Calculated properties

When the reaction Zr(CH3O)(MeCp)2(CH3)* + H* → Zr(CH3O)(MeCp)(CH3)* + MeCpH* on Si-terminated ZrSi2(021) (axes c < a < b) (MeCpH: 1-methylcyclopentadiene) is calculated with harmonic transition-state theory on optB88-vdW//rev-vdW-DF2 (remark: the same calculation in rev-vdW-DF2 missed its lab check on barriers; the path may rise further; only an estimate, as no saddle converged), the log10 k_fwd (s⁻¹ per site, unit coverages) at 200 °C is -9.5, the log10 k_fwd (s⁻¹ per site, unit coverages) at 300 °C is -5.5, the log10 k_fwd (s⁻¹ per site, unit coverages) at 400 °C is -2.6 and the log10(k_rev/s⁻¹) at 300 °C, per site at unit coverages is -7.5. We ran rev-vdW-DF2 on the reaction Ni(cyclo[CCHCHCHCH])(CH2CHCH2)* → Ni(CH2CHCH2)* + cyclo[CCHCHCHCH]* on Ni/Si-terminated NiSi(010) (axes b < a < c) (remark: this method puts whole depositions too far uphill; an adsorbate's ring lies on the surface, and has nearly left its metal) and found that its surface reaction energy ΔE, each adsorbate in its own cell is -0.80 eV. We ran RPBE ΔSCF on r2SCAN+rVV10 geometries on a surface W atom (bonded to H and 10 W; level with the adsorbate-free surface's top heavy atom; one of 2 alike) beside the adsorbed product of the step N2H4 → NHNH2* + H* (N2H4 dissociates at a bond to H) on clean (110) surface of tungsten (surface concentration Γ = 0.88 nm⁻²) (remark: its lab check passed, but had no case like this; the product may have lower forms) and found that its binding energy of the W 4f7/2 photoemission line (zero at the Fermi level, calibrated using one measured line) is 31.17 eV and its W 4f7/2 binding energy shift relative to the substrate peak is -0.22 eV. We ran r²SCAN on manganese diffusion by exchange with a vacancy in cubic niobium(IV) carbide (NbC) [#225] (replacing niobium, with a niobium-site vacancy as its partner) and found that its q_Bader(Mn) at the transition state is 1.10 e, its μ(Mn) at the transition state is 2.69 μ_B, its relaxation volume ΔV_rel at the transition state is 1.8 Å3 and its d_min(Mn-C) at the TS is 1.96 Å. We ran LAK on r2SCAN geometries on an O atom (bonded to 3 Ga; 3.52 Å from the defect) at an O vacancy holding two H (charge +2; as one H on metal and a hydroxyl; the missing O was bonded to 3 Ga; nearest metals Ga at 2.0 Å, Ga at 2.1 Å, Ga at 2.3 Å, Ga at 2.8 Å and Ga at 3.1 Å) in amorphous In-Ga-O with In:Ga = 1:2 (remark: such values missed their lab check; a learned potential made the glass) and found that its ¹⁷O quadrupolar coupling constant C_Q is 6.04 MHz. When a neutral Si atom on C's site in bare diamond(001) (2×1) surface (A = 1.01 nm² per surface cell) is calculated with r2SCAN+rVV10, the Bader charge of the Si atom in the second atomic layer is 2.98 e, the Bader charge of the Si atom (in the fourth atomic layer (between the dimer rows)) is 3.03 e, the net atomic charge of Si from Bader analysis, sixth layer is 3.07 e and the Bader charge of the Si atom (in the ninth atomic layer) is 3.07 e. When a (100) slab of tetragonal dititanium nitride (Ti2N) [#136] (anti-rutile-type structure, 19.7 Å slab, with a stepped cut in a cell of 3.02 × 9.87 Å, on one of the slab's two faces, for the Ti atom 0.62 Å below the outermost atom) is calculated with r²SCAN (remark: r2SCAN probably overstates the clean faces' magnetism), the Bader charge is 0.74 e, the minimum Ti-N distance is 2.031 Å and the site-resolved magnetic moment is 0.44 μ_B. We ran rev-vdW-DF2 on Cp adsorbed on Si-terminated TaSi2(10-12) precovered with 15.7 Si per nm² (1.53 nm² cell) (remark: the layer has a lower arrangement that the search missed; the layer is metastable) and found that its net Bader charge of the adsorbate is -1.69 e, its work-function difference between the surface with and without the adsorbate is -0.39 eV and its wavenumber of the stiffest harmonic adsorbate mode is 3107 cm-1. When an O atom (neighbours Ga at 1.85 Å (which has 4 O), Zn at 2.00 Å (3 O), In at 2.05 Å (5 O), Zn at 2.42 Å (6 O); 2.78 Å from the defect) at an O vacancy (charge 0; the missing O was bonded to 1 In and 2 Zn; nearest metals Zn at 1.7 Å, Zn at 1.8 Å, In at 1.8 Å, In at 3.2 Å and Ga at 3.5 Å) in amorphous phase of In-Ga-Zn-O with 3:1:2 cation stoichiometry is calculated with HSE06 on r2SCAN geometries (remark: such values missed their lab check; a learned potential made the glass), the ¹⁷O quadrupolar coupling constant C_Q is 4.53 MHz and the quadrupolar asymmetry parameter ηQ is 0.66. We ran r²SCAN on Sn-doped BP (F-43m, 6.25% of B sites substituted, 2.7×10²¹ cm⁻³) (periodically repeated neutral dopants, lattice constants fixed at the undoped r2SCAN values, no SOC) (remark: not checked against measurements; the Fermi level is uncertain) and found that its EF − EC is 0.479 eV. We ran HSE on a nearest-neighbor Ca_Ga–V_Ga pair in monoclinic gallia (at Ga sites with 4 O neighbors (average 1.84 Å) and 6 O neighbors (average 2.00 Å), spin moment 1 μB in the +1 charge state and 2 μB in the 0 charge state) (remark: the same atoms are lower as another defect; the spin is unsure; may be a broken-symmetry spin state; the carrier's state changes on the way, so the curve is extrapolated; such barriers missed their lab check, and real ones can be far lower) and found that its Marcus barrier for electron capture in charge state +1 is 0.71 eV. We ran HSE on N on Si's site near the interface of SiO2 on Si(001) (model 3) (at a depth of 0.8 Å in amorphous SiO2 from interface 1) (remark: one site in one model; shallow levels aren't counted; includes a wider rearrangement of the stack; its rebonding leaves an atom further out short of a bond) and found that its preferred charge state for a Fermi level at the Si valence-band edge is 1 e and its q(EF = EC), Si is -1 e. We ran rev-vdW-DF2 on the reaction Ru(CH2CHCH2)2(cod)* → Ru(CH2CHCH2)(CH2CCH2)(cod)* + H* on Ru(0001) precovered with 1.9 CH2CHCH2 per nm² (1.59 nm² cell, cod: 1,5-cyclooctadiene) (remark: this method missed its lab check on clean surfaces' barriers; any barrier to entering the layer is left out) and found that its Ea,app (from the gas-phase reactant) is -0.54 eV. We ran rev-vdW-DF2 on an ordered monolayer of the thiol C11H22S (R-SH → RS* + ½ H2, R = undec-10-enyl) on (110) face of bare tantalum (surface density 4.35 molecules per nm², 1 in each cell) (remark: this kind of calculation missed its lab check) and found that its monolayer height, measured from the uncoated surface's highest atom to the molecules' highest atom with H omitted is 13.4 Å. We ran HSE06-D3(BJ)//r2SCAN+rVV10 on the reaction Sn* + 4 F* + 2 H2(g) → Sn vacancy + SnH2F2(g) + 2 HF(g) at a top Sn atom (originally bonded to 6 F) on (001) SnF4 (surface area of 1.65 nm² per cell) (remark: r2SCAN+rVV10 missed its lab check on which materials etch) and found that its overall reaction energy, normalized per atom removed is 4.21 eV. We ran HSE06-D3(BJ)//r2SCAN+rVV10 on the etch step *AlBr + HBr(g) → *AlBr-Br + H (on 1 N), where Br is shared with Al (HBr splitting its H-Br bond; once the site has reacted with 1 HBr) on adsorbate-free AlN(10-10) (simulation cell of 0.93 nm²) (remark: not checked against measurements; a barrierless path may exist; the molecule first splits at other atoms; the product isn't quite the equation's) and found that its Ea,rev (from an intermediate) is 2.58 eV. We ran r2SCAN+rVV10//rev-vdW-DF2 on the reaction Sc(MeCp)3* → Sc(cyclo[C(CH2)CHCHCHCH])(MeCp)2* + H* on Al/Sc-terminated Al3Sc(111) precovered with 10.3 Sc per nm² (in-plane cell area 2.03 nm²) (remark: the same calculation in rev-vdW-DF2 missed its lab check on clean surfaces' barriers; the surface itself rearranges; only an estimate, as no saddle converged; a reactant or product has no intact minimum) and found that its Ea,app (from the gas-phase reactant) is -3.83 eV. When a C atom (in C8H25HfN4; bonded to 3 H and N; one of 8 alike) of reacted Hf(NMe2)4 (turned into C8H25HfN4 (with H from the slab, on N and O)) on HfO2(001) (monoclinic, aminated, 3.8 bridging NH2 + 3.8 bridging OH per nm²) (surface concentration Γ = 0.95 nm⁻²) is calculated with r2SCAN ΔSCF on r2SCAN+rVV10 geometries (remark: its lab check passed, but had no case like this; the surface is metastable, as it has a lower form; other products may be lower), the C 1s binding energy (referenced to the vacuum level of the adsorbate-free surface, calibrated to one measured line) is 289.60 eV. When iridium incorporated at one Si lattice site 1.5 Å beneath the IrSi(011) surface (Si-terminated) (b < a < c setting) is calculated with RPBE on rescaled rev-vdW-DF2 geometries (remark: the same calculation in rev-vdW-DF2 missed its lab check on pure metals; a whole plane shifted sideways, so it may depend on the slab's size; reference state: a whole plane shifted sideways, so it may depend on the slab's size), the E_segr from a like site at 4.5 Å depth to this site (negative if exothermic) is -0.47 eV. We ran HSE06+rVV10 on r2SCAN+rVV10 geometries on one Cr atom on free-standing monolayer 1H-MoS2 with two S vacancies, one in each face and as close as they can be, at 2% biaxial tension (remark: the same calculation in r2SCAN+rVV10 missed its lab check; the top is a crossing of two electronic states) and found that its ETS − E_free atom for penetration through the sheet is -0.25 eV and its energy at the top of the pass-through path measured from the adatom state on the pristine monolayer is 1.25 eV. When an O atom (bonded to 1 In and 2 Ga; 2.70 Å from the defect) at an O vacancy holding two H (charge +2; as one H on metal and a hydroxyl; the missing O was bonded to 1 In and 2 Ga; nearest metals Ga at 1.9 Å, In at 1.9 Å, Ga at 3.1 Å, Ga at 3.2 Å and Ga at 3.6 Å) in amorphous In-Ga-Zn oxide (In:Ga:Zn = 2:3:1) is calculated with HSE06 on r2SCAN geometries (remark: such values missed their lab check; a learned potential made the glass; includes a lasting rearrangement of the glass), the ¹⁷O quadrupolar coupling constant C_Q is 5.96 MHz. We ran r2SCAN+rVV10 on the ligand transfer F* + BBr3 → Br* + BFBr2, which hands Br to a top Zr atom (originally bonded to 6 F) on β-phase ZrF4(100) (surface area of 1.54 nm² per cell) and found that its length of the newly formed Br-Zr bond in the product is 2.47 Å. When the reactant complex of the gas-phase protolysis SiH2I2 + HN(CH3)2 → SiH2IN(CH3)2 + HI (singlet) is calculated with ωB97M-V//ωB97X-D3(BJ) (remark: not checked against measurements), the relative enthalpy ΔH at 298 K (isolated reactants taken as zero) is -35.7 kJ/mol. When the gas-phase ion-pair formation e⁻ + Ru(CO)3(PH3) → Ru(CO)2(PH3)⁻ + CO⁺ + e⁻ is calculated with CCSD(T)//ωB97X-D3(BJ) (remark: not checked against measurements; some of this molecule's thresholds have a large triples correction), the thermochemical threshold at 0 K is 14.49 eV. When Fe_i in hexagonal gallium(III) nitride (orientation-averaged, defect charge +2, spin moment 4 μB, neglecting scattering by free electrons and holes) is calculated with HSE06 (partly with r2SCAN force constants) + T-matrix and Boltzmann transport (remark: the same calculation in r2SCAN missed its lab check on dopants that give free carriers; the defect's scattering is probably a little low; leaves out scattering by the defect's spin or reorientation; the force constants are rough), the lattice thermal conductivity at 300 K for a defect concentration of 1 × 10¹⁷ cm⁻³ is 238 W/mK, the lattice component of the thermal conductivity at 300 K with 1 × 10¹⁸ defects per cm³ is 230 W/mK, the 300 K lattice thermal conductivity at a defect density of 1E19 cm-3 is 184 W/mK, the κ_latt(300 K) at a defect concentration of 1×10²⁰ cm⁻³ is 89.7 W/mK and the lattice thermal conductivity (LTC) with 1 × 10^21 defects/cm^3 at T = 300 K is 32.4 W/mK. We ran rev-vdW-DF2 on the reaction SiBrI3* → SiI3* + Br* on Si-terminated hexagonal MoSi2(10-11) (remark: this method missed its lab check) and found that its forward activation barrier from the adsorbed reactant is 0.66 eV and its Ea,app (from the gas-phase reactant) is -0.07 eV. When a nearest-neighbor F_O–V_La pair in rhombohedral perovskite lanthanum aluminum oxide (most favourable atomic arrangement for each defect charge) is calculated with HSEsol (remark: rough, as the host's stress is far from linear; not checked against measurements), the relaxation volume for q = -2, EF at the VBM is -0.4 Å3, the ΔV_rel (q = -2, EF = EC) is 3.2 Å3, the strain derivative of the defect formation energy, dE_f/dε, for biaxial tension in the (001) plane, q = -2, EF at the VBM is 87 meV/%, the dE_f/dε for uniaxial stress ∥ [100] (ε > 0 in tension, q = -2, EF = E_VBM, min. over orientations) is -63 meV/% and the max ∂E_form/∂ε for [100] uniaxial stress, tension positive, maximum taken over orientations, charge state q = -2, εF = VBM is 56 meV/%. When the oxidation of the Ge–Si bond in Ge(SiH3)3-SiH3 (a cluster model of SiGe) by aqueous H2O2 in the presence of HF (3 extra explicit H2O, preassociated etchant at 1 mol/L, multistep oxidation) is calculated with PBE0-D3(BJ)/SMD//B3LYP-D4 (remark: this method missed its lab check; the change with temperature is unreliable; ωB97M-V's barriers for Ge and SiGe are far above those from measured etch rates), the log₁₀(k_TST/s⁻¹) per bond (80 °C, [preassociated etchant] = 1 M) is -4.3. We ran r2SCAN+rVV10 on the etch step *Ta + *OH + HF(g) + NH3(g) → *Ta-F + H2O(g) + NH3(g) (HF turning OH into H2O, with NH3 as the proton's relay) on noncrystalline Ta2O5 surface with 4.7 OH per 100 Å² (at a site with one Ta that starts bonded to O at 1.88, O at 1.89, O at 1.90, O at 1.91 and O at 2.05 Å, 1.27 nm² cell) (remark: one patch of a glass that a learned potential made; the surface is metastable, as it has a lower form) and found that its theoretical thin-slab bandgap (before the etch step, surface states included) is 3.73 eV and its theoretical thin-slab band gap including surface states after the reaction step and removal of any gaseous product is 3.72 eV. When O on C's site next to a vacancy of C in C [Fd-3m] (net spin 0 μB at charge +2 and 1 μB at charge +1) is calculated with HISS (remark: may be a broken-symmetry spin state), the generalized coordinate change ΔQ, charge states +2/+1 is 0.39 amu^½ Å and the max. atomic displacement, +2/+1 is 0.04 Å. When the O-site F dopant in low-density a-InGaZnO4 (5.24 g/cc) (in place of an O atom that was bonded to two Ga (1.86, 1.90 Å) and two Zn (2.03, 2.27 Å)) is calculated with DD-PBE0 (remark: a learned potential made the glass; not checked against measurements; one site in one model; includes a lasting rearrangement of the glass), the Fermi level, counted upwards from the conduction band minimum, at which the ion takes two electrons and parts into a neutral O vacancy and a distant ion (charge +1) is 0.10 eV. When an In atom (bonded to 5 O; 3.61 Å from the defect) at interstitial H (charge -1; as H on metal; nearest metals Ga at 1.7 Å, In at 1.9 Å, Zn at 2.8 Å, Zn at 2.9 Å and Zn at 3.2 Å) in amorphous phase of In-Ga-Zn-O with 1:1:2 cation stoichiometry is calculated with LAK on r2SCAN geometries (remark: such values missed their lab check, which had only other elements; a learned potential made the glass; usually not the lowest form at this charge), the C_Q(¹¹⁵In) is -227 MHz.